First-principles data

compound & symmetry & system & functional & remark & result \\
\hline
monoclinic ZrO$_2$ & P2$_1$/c, no. 14 & nitrogen-on-oxygen substitution paired with a chlorine-on-oxygen substitution ($\mathrm{N_{O}}$–$\mathrm{Cl_{O}}$), charge -1, spin 1/2, on the O site with 4 Zr at a mean 2.21 Å and the O site with 3 Zr at a mean 2.09 Å, about C1 symmetry, nucleus: Zr with 6 O at 2.10 to 2.28 Å and 1 Cl at 2.42 Å, with the most spin & HSE06 hybrid DFT & not checked against measurements & e²qQ/h (⁹¹Zr) -24.0 MHz; quadrupole asymmetry parameter 0.38 \\
ordered Hf$_{0.5}$Zr$_{0.5}$O$_2$ & Pc, no. 7 & yttrium-on-hafnium substitution paired with an aluminum-on-zirconium substitution ($\mathrm{Y_{Hf}}$–$\mathrm{Al_{Zr}}$), polar orthorhombic phase, Hf and Zr in alternate (001) planes, charge -1, spin 1/2, about C1 symmetry, nucleus: Zr with 7 O at 2.03 to 2.31 Å, 4.67 Å from the atom with the most spin & HSE06 hybrid DFT & this charge is never the stable one & e²qQ/h (⁹¹Zr) 24.3 MHz; quadrupole asymmetry parameter 0.84; Voronoi atomic spin population ρ 0.001 electrons \\